compound & symmetry & system & theory & remark & result \\
\hline
the reaction cyclo[C(CCH)CHCH(O)CHCHCH]* → cyclo[C(CC)CHCH(O)CHCHCH]* + H* on Mo(111) & - & - & harmonic transition-state theory on RPBE//rev-vdW-DF2 & - & log10 k$_{fwd}$ (s⁻¹) at 200 °C 10.1; log10 k$_{fwd}$ (s⁻¹) at 300 °C 10.7; log10 k$_{fwd}$ (s⁻¹) at 400 °C 11.1; log10 of the reverse rate coefficient in s⁻¹ per surface site at 300 °C, for unit coverages of the reacting species 4.3 \\
P21/c Hf$_{0.5}$Zr$_{0.5}$O$_{2}$ with 6.25% of the cations replaced by Ca, charge-balanced by O vacancies at 3.12% site concentration & - & clamped to the polar phase's (001) plane at 0% biaxial strain, in its own lowest orientation, one quasi-random Hf15Zr15Ca2O62 cell & r2SCAN+rVV10 & - & CN_eff(O) 3.4; mean bond distance of O to its bonded neighbours 2.131 Å \\
InGaZnO$_{4}$ in the amorphous state & - & O atom (bonded to 3 In; 3.03 Å from the defect) at interstitial H (charge +1; as a hydroxyl; nearest metals In at 2.5 Å, Ga at 2.5 Å, Zn at 2.5 Å, In at 2.5 Å and In at 3.0 Å) & DFT-r2SCAN & not checked against measurements; a learned potential made the glass; without the cell's charged background, about 0.2 eV higher per unit of positive charge; with the core hole its sign may differ & O 1s binding energy shift in the initial-state approximation, relative to the O mean in the pristine film -0.53 eV; O 1s binding energy shift without final-state effects, relative to the same atom in the absence of the defect 0.18 eV \\
amorphous Si3N4 with 4.3 NH2 and 4.3 NH per nm² & - & reaction Mo(CO)6 → MoC6O6(NH2)* (in which the surface's Si-N bond parts, with what it took from the surface in brackets) at a full inhibitor layer of acetylacetone (enol) (bound by Hacac + NH2* → C5H7O2* + NH3; 3.4 per nm²), less one molecule per cell,, 1.16 nm² cell, gas at 10 Pa & transition-state theory on ωB97M-V//r2SCAN+rVV10 & not checked against measurements; an unconfirmed saddle; its edge-sharing tetrahedra may be unusually reactive; one patch of a glass that a learned potential made; the product can fall back, so it assumes a further step that takes 1 s; the slab has a lower form; with estimated vibrations & log10 of net reaction events per site per second at 150 °C, disregarding competing reactions -15.7; log10 of net reaction events per site per second at 250 °C, disregarding competing reactions -15.2; log10 of net reaction events per site per second at 350 °C, disregarding competing reactions -14.9 \\
Mn + Xe system (two neutral atoms in free space) & - & lowest electronic state found, relative to the separate atoms & scalar-relativistic r2SCAN & not checked against measurements & pair interaction energy at an interatomic distance of 0.7 Å 657.1 eV; pair interaction energy at an interatomic distance of 0.8 Å 411.0 eV; pair interaction energy at an interatomic distance of 0.9 Å 265.1 eV; pair interaction energy at an interatomic distance of 1 Å 171.1 eV; pair interaction energy at an interatomic distance of 1.1 Å 111.6 eV; pair interaction energy at an interatomic distance of 1.2 Å 75.39 eV \\
gas-phase dissociative ionization e⁻ + RhCp(CO) → RhCp⁺ + CO + 2 e⁻ & - & - & B2GP-PLYP-D3(BJ)//ωB97X-D3(BJ) & not checked against measurements; a ground state's spin is unsure & 0 K thermochemical threshold energy 8.71 eV \\
hydrogen interstitial near the heterointerface of an amorphous HfO$_{2}$ film on amorphous In$_{3}$GaZn$_{2}$O$_{8}$ & - & 3.0 Å into the amorphous In3GaZn2O8 from interface 1, bonded to 1 O at charge +1, bonded to 1 Ga + 1 In at charge -1 & DFT-HSE06 & one site in one model; shallow levels aren't counted & only stable charge state within the gap of amorphous In$_{3}$GaZn$_{2}$O$_{8}$ 1 e \\
α-AlF$_{3}$(01-12) at its fivefold-coordinated site & - & reaction Al* + 3 F* + Sn(acac)2(g) → Al vacancy + AlF2(acac)(g) + SnF(acac)(g) at a top Al atom (originally bonded to 5 F), 1.92 nm² cell & ωB97M-V//r2SCAN+rVV10 & r2SCAN+rVV10 missed its lab check on which materials etch & overall reaction energy per removed atom 4.10 eV \\
Al$_{3}$Ru$_{2}$ & I4/mmm & chlorine trapped by the ruthenium vacancy & r2SCAN+rVV10 on rescaled r2SCAN geometries & not checked against measurements & log₁₀ c$_{v}$ for 50% Cl trapping at 100 °C (c$_{v}$ in vacancies per host atom) -43.1; log₁₀ c$_{v}$ for 50% Cl trapping at 400 °C (c$_{v}$ in vacancies per host atom) -24.1; log₁₀ c$_{v}$ for 50% Cl trapping at 800 °C (c$_{v}$ in vacancies per host atom) -15.4 \\
Σ15 (5-12)[11-2] symmetric tilt grain boundary in rock-salt MgO & - & - & DFT-r2SCAN & - & distance of closest approach between Mg atoms 2.73 Å; minimum interatomic distance between Mg and O 1.84 Å; distance of closest approach between O atoms 2.80 Å \\
hydroxylated α-Al2O3(0001), with 15.3 bridging OH per nm² & - & reaction O-H* + Zr(NEtMe)4 → O-Zr(NEtMe)3* + HNEtMe (first ligand exchange), 1.37 nm² cell & HSE06-D3(BJ)//r2SCAN+rVV10 & r2SCAN+rVV10 missed its lab check on barriers & E$_{a}$ (relative to the adsorbed state) 0.46 eV; relative energy of the transition state (zero = separated reactants) -1.04 eV; reverse barrier from the adsorbed products 0.01 eV \\
α-quartz germanium dioxide & - & interstitial hydrogen adjacent to the oxygen vacancy, charge +1, atom: Ge with 3 O at 1.74 to 1.95 Å and 1 Ge at 2.50 Å, 1.3 Å from the defect & r2SCAN ΔSCF & such values missed their lab check & Ge 2p BE shift vs. pristine crystal 0.84 eV; initial-state term of ΔE$_{B}$(Ge 2p) (defective minus perfect crystal) 1.28 eV; final-state contribution to the Ge 2p core-level shift relative to the perfect crystal -0.44 eV \\
the gas-phase reaction [ZnF2]2 → 2 ZnF2 & - & - & a collision-limit estimate on ωB97M-V//PBE0-D3(BJ) & not checked against measurements & common logarithm of an upper bound on the high-pressure-limit rate constant in s⁻¹ at 200 °C 2.6; common logarithm of an upper bound on the high-pressure-limit rate constant in s⁻¹ at 300 °C 5.0; common logarithm of an upper bound on the high-pressure-limit rate constant in s⁻¹ at 400 °C 6.7 \\
NiCl$_{2}$(10-14) plus one NiCl$_{2}$ unit & - & reaction Ni* + pyridine(g) → Ni(py)* (py = pyridine) at the added Ni atom (originally bonded to 4 Cl), 1.44 nm² cell & rev-vdW-DF2//r2SCAN+rVV10 & not checked against measurements & ligand-uptake reaction energy -1.90 eV \\
amorphous In-Ga-Zn oxide (In:Ga:Zn = 1:4:1) & - & In atom (neighbours O at 2.11, 2.11, 2.13, 2.21 and 2.28 Å; nearest metal Ga at 3.08 Å; 5.36 Å from the defect) at an O vacancy (charge +1; the missing O was bonded to 3 Ga; nearest metals Ga at 1.8 Å, Ga at 2.4 Å, Ga at 2.8 Å, Ga at 2.9 Å and Ga at 3.1 Å) & DFT-r2SCAN & a learned potential made the glass; this form is never the stable one in HSE06 & site-projected s spin magnetisation (PAW sphere) 0.001 electrons; p-projected spin density integrated over the atomic PAW sphere 0.001 electrons; d spin density integrated over the atom's PAW sphere 0.001 electrons \\
lanthanum-doped HfO$_{2}$ in the polar Pca2_1 phase, La on 6.25% of cation sites with compensating V_O on 1.56% of O sites & - & (111) film at -2% biaxial strain, one quasi-random Hf30La2O63 cell & DFT-PBEsol & not checked against measurements & cell length a 5.212 Å; cell length b 5.010 Å; c-axis lattice constant 5.068 Å \\
Cl + Ir system (two neutral atoms in free space) & - & lowest electronic state found, head-on collision, by centre-of-mass energy & scalar-relativistic MP2 & not checked against measurements; lacks spin-orbit coupling, which matters here & minimum interatomic separation R$_{min}$ in a collision at 1 eV 1.658 Å; minimum interatomic separation R$_{min}$ in a collision at 3 eV 1.598 Å; minimum interatomic separation R$_{min}$ in a collision at 10 eV 1.467 Å; minimum interatomic separation R$_{min}$ in a collision at 30 eV 1.288 Å; minimum interatomic separation R$_{min}$ in a collision at 100 eV 1.053 Å \\
the gas-phase dissociative electron attachment e⁻ + Si(NMe2)3(OMe) → Si(NMe2)2(OMe)⁻ + NMe2 & - & - & PBE0-D3(BJ)//ωB97X-D3(BJ) & not checked against measurements & 0 K thermochemical threshold energy 3.09 eV \\
ZrO$_{2}$, tetragonal, S.G. P42/nmc, cation sites 3.12% Ba and 6.25% Ta & - & stress-free, one quasi-random Zr29Ta2BaO64 cell & r2SCAN+rVV10 & not checked against measurements & bulk modulus K (VRH) 136 GPa; shear modulus G (VRH) 41 GPa \\
TiCl4 adsorbed on bare Ru(0001) & - & coverage 0.99 per nm², intact & vdW-DF2 & - & d$_{min}$(Ti_ads-Ru_surf) 2.25 Å \\
Si(100)-(2×1), with one Cl on each dimer atom & - & etch step (*Si)2(*SiCl)SiCl + H2O(g) → (*Si)2(*SiCl)Si(OH) + HCl(g) (H2O replacing Cl), 1.18 nm² cell & HSE06-D3(BJ)//r2SCAN+rVV10 & its k-points omit Γ, so the gap may be too wide & calculated pre-reaction bandgap of the thin slab with surface states 1.96 eV; vacuum-aligned HOMO level of the starting slab -6.54 eV; energy of the lowest unoccupied state of the initial slab, referenced to vacuum -4.58 eV; calculated band gap of the thin slab at the transition state, including surface states 1.95 eV; calculated thin-slab band gap including surface states after the reaction step and removal of any gaseous product 1.94 eV; position of the slab's highest occupied electronic level after the step and loss of any gaseous product (vacuum level set to zero) -6.34 eV \\
gaseous GeH3(SiH3) & - & name: (silyl)germane & r2SCAN-D4//ωB97X-D3(BJ) & not checked against measurements & IE_ad 9.32 eV \\
the aqueous cleavage of the Si-O bond of Si(OH)3-OPO(OH)2 (a cluster model of phosphosilicate glass) by water (helped by H3PO4) & - & 3 further explicit waters, etchant at 1 mol/L, associative path & ωB97M-V/SMD//B3LYP-D4 & this method missed its lab check & electronic energy of the post-reactive complex measured from the reactants at infinite separation -71.1 kJ/mol \\
adsorbed Ir cluster of size n = 3 on Cu(111) & - & unreacted with the surface & RPBE & the same calculation in r2SCAN+rVV10 missed its lab check & energy of the heaped or upright form less the flat-lying form 1.33 eV \\
gas-phase dissociation Hf(OiPr)⁺ → Hf⁺ + OiPr & - & - & ωB97M-V//ωB97X-D3(BJ) & not checked against measurements; spin-contaminated; an atom's spin-orbit lowering may be too small & ΔE of dissociation at 0 K 5.77 eV \\
gas-phase dissociative ionization e⁻ + MoCp(CO)3 → MoCp(CO)2⁺ + CO + 2 e⁻ & - & - & r2SCAN-D4//ωB97X-D3(BJ) & not checked against measurements; a ground state's spin is unsure & 0 K thermochemical threshold energy 9.31 eV \\
hydroxylated α-cristobalite SiO$_{2}$(101) (single silanols, 4.9 OH/nm²) & - & band of the antisymmetric Si-Cl stretch of Cl bonded to Si (mixed with the skeletal bend at Si bonded to C, two Cl and O; one mode per cell) at the reacting site after the step O-H* + Si(nPr)Cl3 → O-Si(nPr)Cl2* + HCl, 1.6 nm² cell & DFT-PBEsol & the product may have lower forms & mean bond distance of the stretching bonds 2.063 Å \\
magnesium-doped Hf$_{0.5}$Zr$_{0.5}$O$_{2}$ in the polar Pca2_1 phase, Mg on 3.12% of cation sites with compensating V_O on 1.56% of O sites & - & (111) film at -1% biaxial strain, one quasi-random Zr16Hf15MgO63 cell & DFT-r2SCAN & not checked against measurements & cell length a 5.235 Å; cell length b 5.040 Å; c-axis lattice constant 5.071 Å \\
CH$_{3}$N(C)CH$_{2}$* → CH$_{3}$N(C)CH* + H* on Co(0001) & - & - & harmonic transition-state theory on r2SCAN+rVV10//rev-vdW-DF2 & the same calculation in rev-vdW-DF2 missed its lab check on barriers & log10 k$_{fwd}$ (s⁻¹) at 200 °C 9.7; log10 k$_{fwd}$ (s⁻¹) at 300 °C 10.3; log10 k$_{fwd}$ (s⁻¹) at 400 °C 10.8; log10 of the reverse rate coefficient in s⁻¹ per surface site at 300 °C, for unit coverages of the reacting species 8.1 \\
amorphous 2:2:1 indium-gallium-zinc oxide & - & O atom (of a hydroxyl; neighbours Ga at 1.89 Å (which has 4 O), Zn at 2.15 Å (5 O); H at 0.967 Å; 0.97 Å from the defect) at interstitial H (charge +1; as a hydroxyl; nearest metals Ga at 2.3 Å, Zn at 2.6 Å, Ga at 2.9 Å, In at 3.1 Å and Ga at 3.2 Å) & DFT-r2SCAN & not checked against measurements; a learned potential made the glass; includes a lasting rearrangement of the glass; without the cell's charged background, about 0.2 eV higher per unit of positive charge; with the core hole its sign may differ & O 1s binding energy shift in the initial-state approximation, relative to the O mean in the pristine film 0.88 eV; O 1s binding energy shift without final-state effects, relative to the same atom in the absence of the defect 0.71 eV \\
the reaction SiH3I* → SiH2I* + H* on Si-terminated tetragonal WSi2(112) & - & - & RPBE//rev-vdW-DF2 & not checked against measurements & energy change of the surface reaction, each species adsorbed on its own -1.19 eV \\
adsorbed SiCl$_{2}$I$_{2}$ on Si-terminated TaSi$_{2}$(10-12) & - & - & detailed balance with unit sticking on rev-vdW-DF2 & this method missed its lab check on binding energies & log10 k$_{des}$(200 °C) in s⁻¹ 11.4; log10 k$_{des}$(300 °C) in s⁻¹ 12.3; log10 k$_{des}$(400 °C) in s⁻¹ 12.9 \\